| Compound | Space group | System | Theory | Remark | Result |
|---|---|---|---|---|---|
| reaction Co(acac)* → Co* + acac* on Si-terminated CoSi2(111) | - | acac: acetylacetonate | rev-vdW-DF2 | the barrier may be too low, as DFT didn't follow the whole path | breaking Co-O bond distance at the TS 3.10 angstrom; magnitude of the TS imaginary frequency with the slab atoms held fixed 19 1/cm; transition-state net Bader charge of the adsorbate -0.99 e; zero-point energy contribution to the forward activation barrier -0.03 eV |
| Cu2O | Pn-3m | Si atom occupying a Cu lattice site | HSE06 | spin-orbit coupling matters here, and is left out; a charge may not be stable | E(2+/1+) - E_VBM 0.02 eV; E_CBM - E(2+/1+) 2.01 eV |
| monoclinic (P21/c) HfO2 with Ti on 6.25% of the cation sites | - | stress-free, one quasi-random Hf30Ti2O64 cell | r²SCAN+rVV10 | not checked against measurements | energy relative to the polar o-phase (Pca2_1) -48.3 meV per formula unit |
| amorphous Al2O3 with 7.2×10¹⁴ OH/cm² | - | reaction O-H* + MoO2Br2 → O-MoO2Br* + HBr, 1.11 nm² supercell | rev-vdW-DF2//r²SCAN+rVV10 | r2SCAN+rVV10 missed its lab check on barriers; includes a surface proton's move; one patch of a glass that a learned potential made; other bonds change too; the slab has a lower form | activation barrier relative to the adsorbed state 0.66 eV |
| Ga0.75Sc0.25N with 16.7% cation-site In doping in the layered-hexagonal (h-BN-type) phase, layers held planar | - | fully relaxed, single Ga28Sc12In8N48 SQS | r2SCAN | not checked against measurements | energy difference from the wurtzite phase, E − E_wurtzite 253.7 meV per formula unit |
| a free-standing (110) film of 6 cation layers cut from tetragonal (P42/nmc) ZrO2 | - | indexed on a 3.6 × 3.6 × 5.2 Å cell, with 2 H2O taken up on each face per 26 Å² cell | HSE06 on r²SCAN+rVV10 geometries | not checked against measurements | E_form from bulk monoclinic P21/c and free molecular H2O at 0 K 63.1 meV per cation; parent bulk phase energy with the monoclinic (P21/c) bulk set to zero 95.3 meV per cation |
| copper substituted for aluminum at the symmetrical Σ11 (113)[1-10] tilt boundary in Al3Sc with the L1_2 structure | - | solute coverage of one atom per 1.11 nm² | RPBE | not checked against measurements | solute-induced change in the work of separation per solute atom in the Rice-Wang model, lowest-energy site on either fracture surface (negative = embrittling) -0.08 eV |
| ionizing collision of an electron with a free Zr(O)H2 molecule producing Zr(O)H + H⁺ + 2e | - | - | ωB97M-V//ωB97X-D3(BJ) | not checked against measurements | 0 K thermochemical limit for the reaction 16.49 eV |
| solid Cu(thd)2 | - | 2 formula units per primitive cell of the P21/c molecular crystal | rev-vdW-DF2 | this method missed its lab check on differences between like compounds; this functional's sublimation energies depend on the pseudopotentials | magnitude of the static lattice energy (vibrations neglected) 148.9 kJ/mol; latent heat of sublimation at 298 K 145.6 kJ/mol; E_coh (relative to isolated molecules at the in-crystal geometry) 149.8 kJ/mol; monomer relaxation energy E(optimized) − E(crystal geometry) -0.9 kJ/mol |
| monoclinic ZrO2 of space group P21/c doped with Y at a 3.12% cation-site fraction and F at a 1.56% anion-site fraction | - | fully relaxed, single Zr31YO63F SQS | r²SCAN+rVV10 | - | beta angle of the monoclinic unit cell 99.1 degrees; cell volume per cation 35.26 Å3 |
| gas-phase dissociation Sn(OH)(acac)⁻ → Sn(OH) + acac⁻ | - | acac: acetylacetonato | ωB97M-V//ωB97X-D3(BJ) | not checked against measurements | ΔE_diss(0 K) 1.75 eV |
| MoO(N(CH3)2) adsorbed on the Mo (321) facet | - | - | RPBE//rev-vdW-DF2 | the same calculation in rev-vdW-DF2 missed its lab check | energy of formation from Mo(s), CH4(g), NH3(g), H2O(g) and H2(g) 0.65 eV |
| reaction Al(acac)(CH3)2* → Al(CH3)2* + acac* on Al-terminated RuAl(100) | - | acac: acetylacetonate | r²SCAN+rVV10//rev-vdW-DF2 | this method puts whole depositions too far uphill | reaction energy at infinite separation of the adsorbed species 1.85 eV |
| zinc-blende GaP | F-43m | Ta on Ga's site | DD-RSH-CAM | spin-orbit coupling matters here, and is left out; less sure for a partly filled d or f shell | E(2+/1+) - E_VBM 0.34 eV; E_CBM - E(2+/1+) 1.97 eV; E(1+/0) - E_VBM 0.86 eV; E_CBM - E(1+/0) 1.45 eV; E(0/1-) - E_VBM 2.14 eV; E_CBM - E(0/1-) 0.17 eV |
| 3C-SiC | - | Ni atom occupying a C lattice site, neutral charge state, defect density 1×10²⁰ cm⁻³ | r²SCAN + T-matrix and Boltzmann transport | this method missed its lab check; may not be converged in the phonon mesh | lattice thermal conductivity suppression (1 − κL/κL,0) at 300 K 72 %; additional thermal resistivity at 300 K 5.1 m K/kW |
| CCHC(CC)CHCHCC on Ru(0001) | - | - | rev-vdW-DF2 | - | net charge of the adsorbed species by Bader analysis -1.93 e; work function change upon adsorption at one adsorbate per 1.02 nm² -0.61 eV; highest harmonic vibrational frequency of the adsorbate 3059 1/cm |
| a shorted capacitor of wurtzite AlN (0001) between B-ended TiB2(0001) electrodes | - | 8 cation planes thick, AlB2-type TiB2 strained to fit the film, abrupt single-domain model, at the interface that the polarization points toward | r²SCAN+rVV10 | not checked against measurements | number of contacts from film Al to electrode B, normalized by interface area 12.0 per nm²; minimum distance between Al in the film and B in the electrode 2.23 angstrom; mean interfacial bond length between film Al and electrode B 2.23 angstrom |
| polar orthorhombic Hf0.5Zr0.5O2 (space group Pca2_1) with 12.5% of the cations replaced by Sc and 12.5% by Ta | - | stress-free, single Hf12Zr12Sc4Ta4O64 special quasirandom structure, collective polarization reversal through the Pbcm intermediate with oxygen crossing the cation planes | r²SCAN+rVV10 | - | mean anion displacement relative to the cations 0.691 angstrom; average dynamical charge per anion along the switching path -2.03 e |
| gaseous AlF2(NH2)⁺ | - | doublet, cation of: amidodifluoroaluminium | ωB97X-D3(BJ) | - | zero-point energy 0.814 eV; lowest harmonic vibrational frequency 144 1/cm; maximum harmonic vibrational wavenumber 3518 1/cm |
| H-covered Ge(001) with 2×1 reconstruction, in which the first atom is dimerized with one C atom | - | reaction H* + H* → H2(g) (recombinative desorption) at neighbouring atoms of two dimers in one row (Ge-H and Ge-H), 2.56 nm² surface cell | transition-state theory on rev-vdW-DF2//r²SCAN+rVV10 | r2SCAN+rVV10 missed its lab check on barriers | log10 of the rate constant in s⁻¹ at 300 °C 1.8; log10 of the rate constant in s⁻¹ at 400 °C 3.5; log10 of the rate constant in s⁻¹ at 500 °C 4.8 |
| adsorbate-free Cu(111) | - | O atom (bonded to H and C) of intact adsorbed acetic acid, surface concentration Γ = 1.14 nm⁻² | r²SCAN ΔSCF on r²SCAN+rVV10 geometries | not checked against measurements | O 1s core-electron binding energy shift (ΔCEBE) from the O with bonded neighbours H and C in AcOH vapour, once the pre-adsorption work function is added to the surface value -1.76 eV; initial-state part of the O 1s shift (relative to O bonded to H and C in gaseous AcOH, after adding the adsorbate-free surface's work function) 1.21 eV; final-state (screening) part of the O 1s shift (relative to O bonded to H and C in gaseous AcOH, after adding the adsorbate-free surface's work function) -2.97 eV |
| dissociation of adsorbed Al(N(CH3)2)(acac) into adsorbed Al(N(CH3)2) and adsorbed acac on the Al/Ir-terminated IrAl(110) surface | - | acac: acetylacetonate | harmonic transition-state theory on rev-vdW-DF2 | this method missed its lab check on barriers; the saddle has no imaginary mode on a rigid slab; the surface itself rearranges; a much lower path may exist; DFT didn't follow the whole path | decadic logarithm of the forward rate coefficient in s⁻¹ at 200 °C -5.2; decadic logarithm of the forward rate coefficient in s⁻¹ at 300 °C -2.2; decadic logarithm of the forward rate coefficient in s⁻¹ at 400 °C -0.2; common logarithm of the rate constant of the back reaction in s⁻¹ per site, at 300 °C and unit coverages 6.8 |
| gas-phase reaction Bi(OEt)3 → Bi(OH)(OEt)2 + C2H4 | - | - | CCSD(T)//PBE0-D3(BJ) | not checked against measurements | ΔH^‡(298 K), single step 251.9 kJ/mol |
| amorphous InGaZnO4 of low density (5.53 g/cm³) | - | In atom (with a share of the trapped electrons; neighbours O at 2.11, 2.25, 2.34 and 2.50 Å; nearest metal In at 3.25 Å; 2.19 Å from the defect) at an O vacancy (charge 0; the missing O was bonded to 1 In, 1 Ga and 1 Zn; nearest metals Zn at 2.2 Å, In at 2.2 Å, Ga at 2.6 Å, Zn at 3.2 Å and Zn at 3.3 Å) | HSE06 ΔSCF on r²SCAN geometries | not checked against measurements; a learned potential made the glass; it may ionize in a larger cell | core-electron binding energy shift ΔCEBE of In 3d from the In mean in the defect-free film -1.56 eV |